DFT results

We ran r²SCAN on the P vacancy at the P core of the 30° Shockley partial in InP (F-43m) (Burgers vector 1/6⟨112⟩, line along ⟨110⟩, glide plane (111), core structure: glide set, with its core atoms paired along the line, one defect per 16.7 Å of line) (remark: not checked against measurements) and found that its Fermi level above the bulk VBM at which the defect in the bulk changes between charge states +1 and -1 is 0.76 eV. When substitutional Ni on the Ga site at the Ga-core 30° Shockley partial in cubic GaP (F-43m) (Burgers vector 1/6⟨112⟩, line along ⟨110⟩, glide plane (111), core structure: glide set, with its core atoms paired along the line, one defect per 15.4 Å of line) is calculated with r²SCAN (remark: not checked against measurements), the charge transition level ε(+2/0) at the dislocation core, relative to the bulk VBM is 0.45 eV, the charge transition level ε(0/-1) at the dislocation core, relative to the bulk VBM is 1.32 eV, the Fermi level above the bulk VBM at which the defect in the bulk changes between charge states 0 and -1 is 0.47 eV and the Fermi level above the bulk VBM at which the defect in the bulk changes between charge states -1 and -2 is 1.31 eV. We ran r²SCAN on substitutional Ga on the Si site at the C core of the basal 90° Shockley partial dislocation in hexagonal SiC (P6_3mc) (4H polytype, Burgers vector 1/3⟨1-100⟩, line along ⟨11-20⟩, glide plane (0001), core structure: glide set, with the single-period reconstruction, one defect per 12.3 Å of line) (remark: not checked against measurements) and found that its Fermi level above the bulk VBM at which the defect in the bulk changes between charge states 0 and -1 is 0.13 eV. We ran r²SCAN on As-site O at the As-core Frank partial dislocation of vacancy character in cubic GaAs (F-43m) ((111) stacking fault bounded by a 1/3⟨111⟩ partial running along ⟨110⟩, minimum-energy core found, linear defect density 1 per 16.0 Å) (remark: not checked against measurements; includes the potential of a charged line, which depends on the cell) and found that its charge transition level ε(+2/+1) at the dislocation core, relative to the bulk VBM is 0.24 eV and its charge transition level ε(+1/-1) at the dislocation core, relative to the bulk VBM is 0.65 eV. We ran HSE06 on r2SCAN geometries on the V_Sb defect at the 30° Shockley partial with Al core in cubic AlSb (F-43m) (Burgers vector 1/6⟨112⟩, line along ⟨110⟩, glide plane (111), core structure: glide set, with its core atoms paired along the line, one defect per 17.5 Å of line) (remark: not checked against measurements; includes the potential of a charged line, which depends on the cell) and found that its charge transition level ε(+1/-1) at the dislocation core, relative to the bulk VBM is 0.70 eV. When Ir on Si's site at the perfect screw dislocation in Si (Fd-3m) (Burgers vector 1/2⟨110⟩, line along ⟨110⟩, core structure: glide set, reconstructed with a double period, one defect per 15.4 Å of line) is calculated with r²SCAN (remark: not checked against measurements), the Fermi level above the bulk VBM at which the defect in the bulk changes between charge states +1 and 0 is 0.45 eV and the Fermi level above the bulk VBM at which the defect in the bulk changes between charge states 0 and -1 is 0.76 eV.